First-principles data

r²SCAN run on Nb10Ge7 (2-1-12) (No. 162) finished: work function φ = 4.19 eV
r²SCAN run on CoRuOsAu2Al4 (010) (No. 63), spin polarization neglected finished: work function φ = 5.21 eV
r²SCAN run on HfW7N12 (11-22) (No. 162) finished: work function φ = 4.71 eV
LDA run on WReAl2Ge2 (110) (No. 99) finished: work function φ = 4.67 eV
r2SCAN+D4 run on Ta2Sb3S4 (P21/m), (001) surface finished: work function φ = 5.98 eV
r²SCAN run on ordered NiGe0.125Si0.875 (-111) (No. 2), spin polarization neglected finished: work function φ = 4.70 eV
r²SCAN run on LaOs4B4 (110) (No. 86) finished: work function φ = 2.97 eV
r²SCAN run on CoNi2B (Pnma), (201) surface finished: work function φ = 4.91 eV
r2SCAN+rVV10 run on Ba2LaTh2Sb3S2 (001) (No. 139) finished: work function φ = 1.75 eV
r²SCAN run on WCoB (013) (No. 62), spin polarization neglected finished: work function φ = 4.75 eV
r²SCAN run on ZrIrGa2 (112) (No. 63) finished: work function φ = 4.15 eV
r²SCAN run on SrCaLaCu2ZnSi3 (10-1) (No. 12) finished: work function φ = 3.54 eV
r²SCAN run on ScNb2O6 (10-1) (No. 14) finished: work function φ = 4.38 eV
r²SCAN run on FeIr2Be (110) (No. 225) finished: work function φ = 5.01 eV
r²SCAN run on Hf3TaWSi3N (11-22) (No. 162) finished: work function φ = 3.98 eV
r²SCAN run on La2Ni2Se (R-3m), (0001) surface finished: work function φ = 4.54 eV
r²SCAN run on Hf2N (Pnnm), (210) surface finished: work function φ = 3.93 eV
r²SCAN run on NiGa4 (I4/mmm), (101) surface, no spin finished: work function φ = 4.34 eV
r²SCAN run on NbGa2Al (112) (No. 139) finished: work function φ = 4.23 eV
r²SCAN run on Sc3ON2 (Immm), (130) surface finished: work function φ = 1.58 eV
r²SCAN run on NiNbO4 (001) (No. 12) finished: work function φ = 6.42 eV
r²SCAN run on La2FePd6 (111) (No. 225) finished: work function φ = 4.19 eV
r²SCAN run on Sc3RuBr4 (101) (No. 62) finished: work function φ = 4.33 eV
r²SCAN run on CuAu7 (116) (No. 139) finished: work function φ = 5.10 eV